Simulation summary

Within ωB97M-V without VV10//ωB97X-D3(BJ), gaseous GaMe(tBu) (name: (tert-butyl)(methyl)gallium) is found to have a net dipole moment of 0.46 D.
Within ωB97X-D3(BJ), gaseous RuH(cyclo[NSiH2NHSiH2])(dmbd)(CO)2 (dmbd: 2,3-dimethylbutadiene) is found to have a net dipole moment of 5.00 D.
an isolated pair of neutral La and Hf atoms (lowest electronic state found, positive if the Hf end is positive) was studied in scalar-relativistic r2SCAN, where its electric dipole moment at an internuclear distance of 0.9 Å equals -6.10 D, its electric dipole moment at an internuclear distance of 1 Å equals -5.07 D, its electric dipole moment at an internuclear distance of 1.1 Å equals -3.78 D, its electric dipole moment at an internuclear distance of 1.2 Å equals -1.48 D, its electric dipole moment at an internuclear distance of 1.3 Å equals -1.18 D and its electric dipole moment at an internuclear distance of 1.4 Å equals -1.56 D.
Within PBE0-D3(BJ), gaseous HfCp(NEt2)3 is found to have a permanent electric dipole moment of 0.31 D, an energy of the highest-lying occupied molecular orbital of -5.51 eV, a computed energy difference between the LUMO and the HOMO of 5.26 eV, a ZPE correction to the electronic energy of 1313.6 kJ mol⁻¹, a S°(298 K) of 743 J/(mol K) and a wavenumber of the strongest IR-active mode in the harmonic approximation of 3119 cm⁻¹.